DFT results

amorphous InGaZnO4 of low density (4.75 g/cm³), In atom (bonded to 5 O; 3.41 Å from the defect) at interstitial H (charge +1; as a hydroxyl; nearest metals Ga at 2.5 Å, In at 2.8 Å, In at 2.9 Å, In at 3.0 Å and In at 3.0 Å) by r2SCAN (remark: such values missed their lab check, which had only other elements; a learned potential made the glass; includes a lasting rearrangement of the glass) => ¹¹⁵In quadrupolar coupling constant C_Q -179 MHz, quadrupolar asymmetry 0.77
amorphous In-Ga-Zn oxide (In:Ga:Zn = 1:2:1), In atom (bonded to 5 O; 3.47 Å from the defect) at interstitial H (charge +1; as a hydroxyl; nearest metals In at 2.7 Å, Ga at 2.9 Å, In at 2.9 Å, Ga at 3.2 Å and Ga at 3.3 Å) by HSE06 on r2SCAN geometries (remark: such values missed their lab check, which had only other elements; a learned potential made the glass; includes a lasting rearrangement of the glass) => ¹¹⁵In quadrupolar coupling constant C_Q 235 MHz